Computed values

Task: estimate the HISS result for the Vac_{Sc}^{×} defect in OSc3Zr in Pm-3m (40-atom supercell).
Answer: D(E) averaged from about 0.4 eV below to about 0.4 eV above E_F 1.048 states/eV per atom

Task: estimate the OFR2 result for the Rh_{Zr}^{×} defect in Al5RhZr in P4/mmm (28-atom supercell).
Answer: D(E) averaged from about 0.4 eV below to about 0.4 eV above E_F 0.306 states/eV per atom

Q: What does HISS give for HfSb in P2_13?
A: The D(E) averaged from about 0.4 eV below to about 0.4 eV above E_F is 0.311 states/eV per atom.

Q: What does hybrid DFT (HSE06) give for a neutral Pd-on-As antisite in BaLaPd2As2 in P-3m1 (24-atom cell)?
A: The D(E) averaged from about 0.4 eV below to about 0.4 eV above E_F is 0.305 states/eV per atom.

Q: What does DFT-LDA give for the P_{C} defect (site 6 of 6) in C3GeSi in Cm (1 out of 18)?
A: The D(E) averaged from about 0.4 eV below to about 0.4 eV above E_F is 0.133 states/eV per atom.

Task: estimate the r²SCAN+SOC result for a neutral Al vacancy (5-fold site) in CaPtPdAl2 in P4/nmm (30-atom cell).
Answer: D(E) averaged from about 0.4 eV below to about 0.4 eV above E_F 0.417 states/eV per atom

Q: What does BEEF-vdW give for the Ti_{Al}^{×} defect in Al3CuTi2 in P6_3/mmc (36-atom supercell)?
A: The D(E) averaged from about 0.4 eV below to about 0.4 eV above E_F is 0.798 states/eV per atom, the near-E_F spin polarization is -11.65 %, the total spin magnetic moment of the cell is 6.742 μB and the maximum site-projected spin moment is 0.481 μB.

Q: What does hybrid DFT (HSE06) give for the Vac_{Zr}^{×} defect in CoScSi2Zr in C2/m (30-atom supercell)?
A: The D(E) averaged from about 0.4 eV below to about 0.4 eV above E_F is 0.355 states/eV per atom.

Q: What does DFT-LDA give for Pb substituting for In (12-fold site) in Rh5In6 in Immm (16.7% Pb)?
A: The D(E) averaged from about 0.4 eV below to about 0.4 eV above E_F is 0.509 states/eV per atom.

Q: What does DFT (r2SCAN) give for P substituting for Te in Zr3Te in P4/mmm (1 in 8)?
A: The D(E) averaged from about 0.4 eV below to about 0.4 eV above E_F is 0.832 states/eV per atom.

Q: What does DFT (r2SCAN) give for the Vac_{Ni}^{×} defect in NNi2W3 in P4_132 (24-atom supercell)?
A: The D(E) averaged from about 0.4 eV below to about 0.4 eV above E_F is 0.564 states/eV per atom.

Task: estimate the optB88-vdW result for the O_{i}^{×} defect in La3Ru2Zn9 in C2/m (28-atom supercell).
Answer: D(E) averaged from about 0.4 eV below to about 0.4 eV above E_F 0.584 states/eV per atom

Task: estimate the AM05 result for Ni2B in I4/mcm.
Answer: D(E) averaged from about 0.4 eV below to about 0.4 eV above E_F 0.651 states/eV per atom

Q: What does mBEEF give for In3O2Y9 in P-3m1?
A: The D(E) averaged from about 0.4 eV below to about 0.4 eV above E_F is 0.797 states/eV per atom.

Q: What does BEEF-vdW give for the Vac_{Ru}^{×} defect in Mo2NiRuSi2 in R3m (24-atom supercell)?
A: The D(E) averaged from about 0.4 eV below to about 0.4 eV above E_F is 0.772 states/eV per atom, the total spin magnetic moment of the cell is 0.001 μB and the maximum site-projected spin moment is 0.000 μB.

Task: estimate the optB88-vdW result for Sn substituting for Al (site 1 of 3) in RuCu4Al10 in I4/mmm (1 in 20).
Answer: D(E) averaged from about 0.4 eV below to about 0.4 eV above E_F 0.366 states/eV per atom

Task: estimate the DFT (r2SCAN) result for the Sn_{In} defect in In2MgSr8 in Immm (1 out of 6).
Answer: D(E) averaged from about 0.4 eV below to about 0.4 eV above E_F 0.789 states/eV per atom

Q: What does WC give for NbRh3 in Pm-3m?
A: The D(E) averaged from about 0.4 eV below to about 0.4 eV above E_F is 0.618 states/eV per atom.

Q: What does DFT (r2SCAN) give for the Pd_{Sc}^{×} defect (14-fold site) in Au2GaPdSc4 in R-3m (32-atom supercell)?
A: The D(E) averaged from about 0.4 eV below to about 0.4 eV above E_F is 0.589 states/eV per atom.

Q: What does DFT (PBEsol) give for InPt6Sc in P4/mmm?
A: The D(E) averaged from about 0.4 eV below to about 0.4 eV above E_F is 0.591 states/eV per atom.

Task: estimate the DFT-LDA result for C3SiTiW in P3m1.
Answer: D(E) averaged from about 0.4 eV below to about 0.4 eV above E_F 0.392 states/eV per atom

Task: estimate the hybrid DFT (HSE06) result for the Li_{Mg} defect (13-fold site) in CuInMg4 in C2/c (1 out of 16).
Answer: D(E) averaged from about 0.4 eV below to about 0.4 eV above E_F 0.304 states/eV per atom

Task: estimate the DFT (r2SCAN) result for the Vac_{Cu}^{×} defect (next to 2 Au and 10 Cu) in AuCu5 in P-62m (36-atom supercell).
Answer: D(E) averaged from about 0.4 eV below to about 0.4 eV above E_F 0.289 states/eV per atom

Q: What does DFT (PBEsol) give for the Vac_{Pd}^{×} defect (11-fold site) in AsCoPd5 in P4/mmm (28-atom supercell)?
A: The D(E) averaged from about 0.4 eV below to about 0.4 eV above E_F is 0.839 states/eV per atom, the total spin magnetic moment of the cell is 0.060 μB and the maximum site-projected spin moment is 2.235 μB.